compound  symmetry  theory  result
La2Ru3RhSi4  P-4m2  r2SCAN  5d orbital population per La atom (occupied states) 2.1; band center ε_5d − EF of occupied La states -2.89 eV; 4f orbital population per La atom (occupied states) 0.2; band center ε_4f − EF of occupied La states -2.11 eV; 4d orbital population per Ru atom (occupied states) 7.5; band center ε_4d − EF of occupied Ru states -2.58 eV
LaBiO4  I41/a  GW (G0W0@r2SCAN)  theoretical band gap 2.94 eV
monoclinic Ta2BeP  P21/m, monoclinic  r2SCAN  average imaginary part of the interband relative permittivity (800–2500 nm) 32
tetragonal Gd2Cu2O2TeS  P4mm, tetragonal  r2SCAN  me* 0.48 m₀
orthorhombic TiRhAs  Pnma, orthorhombic  r2SCAN  CIELAB lightness L* 78; a* coordinate in CIELAB color space 1; b* 1; chroma in the CIE L*a*b* colour space 1
CaCuP2O7  P-1  r2SCAN shifted to the HSE06 gap  direct optical absorption onset E_onset at 1 μm⁻¹ 4.21 eV; theoretical absorption onset relative to the band gap 0.02 eV; direct optical absorption onset E_onset at 10 μm⁻¹ 4.69 eV; coefficient of direct absorption for 589 nm light 0.00 per μm; ideal solar cell efficiency for a 0.5 μm thick absorber with direct absorption only 0.0 %
tetragonal Sc2AgAu2Zn3  P-4m2, tetragonal  r2SCAN  3d orbital population per Zn atom (occupied states) 10; band center ε_3d − EF of occupied Zn states -7.51 eV
HoCu4Au  F-43m  r2SCAN  reflectance (λ = 450 nm) 55 %; reflectance (λ = 550 nm) 50 %; reflectance (λ = 633 nm) 39 %; reflectance (λ = 650 nm) 40 %
Ba2RhZn  P21/m  r2SCAN  shortest Rh–Zn distance 2.52 Å; shortest Ba–Rh distance 3.14 Å
rhombohedral Ba6RhPtAu2  R3, rhombohedral  r2SCAN  15 component of the elastic stiffness tensor in Voigt notation 0.7 GPa
Ba2SiSe2S2  P21/m  r2SCAN+rVV10  electron effective mass me* along the b direction 0.51 m₀; electron effective mass at 17° from the normal to the ab plane 0.65 m₀; electron effective mass at 17° from the a axis 0.85 m₀
trigonal Ni2H  P-3m1, trigonal  r2SCAN  zz component of the Ni electric-field-gradient tensor in its principal axis system -2.09 ×10²¹ V/m²; EFG asymmetry parameter η at the Ni site 0.00; magnitude of the Ni quadrupole coupling constant 8.17 MHz; frequency of the uppermost Ni NQR line 4.09 MHz; zz component of the H electric-field-gradient tensor in its principal axis system 0.02 ×10²¹ V/m²
Rb3CeAc2S6  C2/m  r2SCAN+rVV10  convex hull distance ΔE_hull 4 meV/atom; cohesive energy per atom 4.91 eV per atom; density 4.58 g/cm³; ΔHf (incl. SOC) -2.160 eV per atom
trigonal Tl3Mn2VF9  P-3m1, trigonal  r2SCAN+U  net magnetization 0.20 μB/atom
orthorhombic CaTi3O7  Pnma, orthorhombic  r2SCAN  Bader partial charge averaged over Ca sites 1.65 e; Bader partial charge averaged over Ti sites 2.24 e; Bader partial charge averaged over O sites -1.20 e
trigonal Bi2Sn2Te2S3  P-3m1, trigonal  r2SCAN+rVV10 shifted to the HSE06 gap  long-wavelength limit of the optical refractive index n∞ 4.58; high-frequency dielectric constant ε∞ 21.0; optical constant n at 589 nm 5.91; zero-frequency electronic birefringence Δn(0) 0.172; Δn at 589 nm 0.451; direct optical absorption onset E_onset at 1 μm⁻¹ 0.88 eV
tetragonal Y2HfP3  I4/mmm, tetragonal  r2SCAN  real relative permittivity (n² − k²) at 633 nm 6.7; imaginary relative permittivity (2nk) at 633 nm 7.7
MgNi6Al5  Immm  r2SCAN  ⟨V_Bader⟩(Mg) 4.8 Å3; ⟨V_Bader⟩(Ni) 18.0 Å3; ⟨V_Bader⟩(Al) 6.3 Å3
orthorhombic ScPd  Cmcm, orthorhombic  r2SCAN  hyperbolic bandwidth 0.00 eV; average imaginary part of the interband relative permittivity (800–2500 nm) 25
monoclinic Sn(OH)Br  C2/m, monoclinic  r2SCAN+rVV10  ⟨V_Bader⟩(Sn) 22.0 Å3; ⟨V_Bader⟩(O) 14.1 Å3; ⟨V_Bader⟩(H) 2.6 Å3; ⟨V_Bader⟩(Br) 34.8 Å3
orthorhombic Ti4Mo3Ir  Pmmm, orthorhombic  r2SCAN  hyperbolic bandwidth 0.00 eV; average imaginary part of the interband relative permittivity (800–2500 nm) 38
monoclinic Sr2AlSi  P21/m, monoclinic  r2SCAN  Bader partial charge averaged over Sr sites 1.30 e; Bader partial charge averaged over Al sites -0.29 e; Bader partial charge averaged over Si sites -2.32 e
hexagonal FrNiBr3  P63/mmc, hexagonal  r2SCAN+U+rVV10  ⟨V_Bader⟩(Fr) 41.1 Å3; ⟨V_Bader⟩(Ni) 11.0 Å3; ⟨V_Bader⟩(Br) 34.1 Å3
rhombohedral KMg4As3  R-3m, rhombohedral  r2SCAN+rVV10  ab-plane hole mass 0.61 m₀; hole effective mass along the c axis 3.4 m₀